| crystal | symmetry | system | functional | result | experimental value |
|---|---|---|---|---|---|
| wurtzite AlP | - | - | r²SCAN | elastic tensor component C44 41.51 GPa; highest Γ-point phonon frequency of the simulation cell 439.7 1/cm; ν_H 0.265; polycrystalline longitudinal elastic wave velocity v_l 8.217 km s⁻¹; shear sound speed (polycrystalline) 4.645 km s⁻¹; Debye temperature derived from elastic moduli 562.0 K | AlP (F-43m): Debye temperature = 687 K (300 K) |
| K2RhO2F | No. 164 | - | SevenNet-0 (machine-learned potential) | elastic tensor component C44 27.50 GPa; ν_H 0.303; polycrystalline longitudinal elastic wave velocity v_l 5.144 km s⁻¹; shear sound speed (polycrystalline) 2.737 km s⁻¹; Debye temperature derived from elastic moduli 371.7 K | - |
| scandium indium sulfide ScInS2 | No. 166 | - | PET-MAD-S 1.6+D3(BJ) (machine-learned potential) | elastic tensor component C44 23.80 GPa; ν_H 0.268; polycrystalline longitudinal elastic wave velocity v_l 4.713 km s⁻¹; shear sound speed (polycrystalline) 2.655 km s⁻¹; Debye temperature derived from elastic moduli 311.8 K | - |
| Sc-Zn-Sn compound Sc3Zn2Sn | No. 123 | - | SevenNet-0 (machine-learned potential) | elastic tensor component C44 16.82 GPa; ν_H 0.419; polycrystalline longitudinal elastic wave velocity v_l 4.171 km s⁻¹; shear sound speed (polycrystalline) 1.553 km s⁻¹; Debye temperature derived from elastic moduli 192.9 K | - |
| ScInSe2 | P63/mmc | - | PBEsol | elastic tensor component C44 29.50 GPa; ν_H 0.245; polycrystalline longitudinal elastic wave velocity v_l 3.944 km s⁻¹; shear sound speed (polycrystalline) 2.292 km s⁻¹; Debye temperature derived from elastic moduli 262.0 K | - |
| Ga3Al2P2Bi3 | No. 160 | - | MACE-MPA-0 (machine-learned potential) | elastic tensor component C44 14.70 GPa; ν_H 0.365; polycrystalline longitudinal elastic wave velocity v_l 3.562 km s⁻¹; shear sound speed (polycrystalline) 1.644 km s⁻¹; Debye temperature derived from elastic moduli 183.3 K | - |
| Ga2Al2BSb5 | No. 160 | - | PET-OMAD-S (machine-learned potential) | elastic tensor component C44 25.19 GPa; ν_H 0.280; calculated Vickers hardness (empirical relation) 4.289 GPa; polycrystalline longitudinal elastic wave velocity v_l 4.273 km s⁻¹; shear sound speed (polycrystalline) 2.361 km s⁻¹; Debye temperature derived from elastic moduli 262.8 K | - |
| Nb3VC2N2 | No. 166 | - | PET-OMat-S (machine-learned potential) | elastic tensor component C44 179.5 GPa; ν_H 0.283; polycrystalline longitudinal elastic wave velocity v_l 8.041 km s⁻¹; shear sound speed (polycrystalline) 4.426 km s⁻¹; Debye temperature derived from elastic moduli 666.5 K | - |
| sodium silver iodide NaAg4I5 | No. 139 | - | PET-OMat-S (machine-learned potential) | elastic tensor component C44 9.46 GPa; ν_H 0.342; polycrystalline longitudinal elastic wave velocity v_l 2.622 km s⁻¹; shear sound speed (polycrystalline) 1.285 km s⁻¹; Debye temperature derived from elastic moduli 138.2 K | - |
| In6GaSb2As5 | No. 160 | - | PET-OMAD-S (machine-learned potential) | elastic tensor component C44 21.00 GPa; ν_H 0.294; calculated Vickers hardness (empirical relation) 3.597 GPa; polycrystalline longitudinal elastic wave velocity v_l 3.819 km s⁻¹; shear sound speed (polycrystalline) 2.062 km s⁻¹; Debye temperature derived from elastic moduli 222.7 K | - |
| otavite (CdCO3) | R-3c | at 4.5 GPa | PET-OMAD-S (machine-learned potential) | elastic tensor component C44 41.45 GPa; ν_H 0.357; polycrystalline longitudinal elastic wave velocity v_l 5.733 km s⁻¹; shear sound speed (polycrystalline) 2.704 km s⁻¹; Debye temperature derived from elastic moduli 408.1 K | - |
| yttrium scandium indium nitride Y2Sc3In2N7 | No. 160 | - | PET-OMat-S (machine-learned potential) | elastic tensor component C44 85.60 GPa; ν_H 0.252; polycrystalline longitudinal elastic wave velocity v_l 7.164 km s⁻¹; shear sound speed (polycrystalline) 4.127 km s⁻¹; Debye temperature derived from elastic moduli 582.5 K | - |
| Ni-Zn-Al compound Ni4ZnAl3 | No. 123 | - | PET-OMat-S (machine-learned potential) | elastic tensor component C44 113.8 GPa; ν_H 0.331; polycrystalline longitudinal elastic wave velocity v_l 5.958 km s⁻¹; shear sound speed (polycrystalline) 2.995 km s⁻¹; Debye temperature derived from elastic moduli 436.6 K | - |
| PbSc2HfO6 | R3 | - | MACE-MPA-0 (machine-learned potential) | elastic tensor component C44 52.03 GPa; ν_H 0.320; polycrystalline longitudinal elastic wave velocity v_l 5.550 km s⁻¹; shear sound speed (polycrystalline) 2.854 km s⁻¹; Debye temperature derived from elastic moduli 400.5 K | - |
| Sr-Zn-Al compound Sr2ZnAl | No. 160 | - | PET-OMat-S (machine-learned potential) | elastic tensor component C44 8.53 GPa; ν_H 0.319; polycrystalline longitudinal elastic wave velocity v_l 3.465 km s⁻¹; shear sound speed (polycrystalline) 1.788 km s⁻¹; Debye temperature derived from elastic moduli 180.6 K | - |
| cadmium mercury zinc oxide Cd2HgZn3O6 | No. 156 | - | MACE-MPA-0 (machine-learned potential) | elastic tensor component C44 15.57 GPa; ν_H 0.394; polycrystalline longitudinal elastic wave velocity v_l 4.487 km s⁻¹; shear sound speed (polycrystalline) 1.880 km s⁻¹; Debye temperature derived from elastic moduli 258.0 K | - |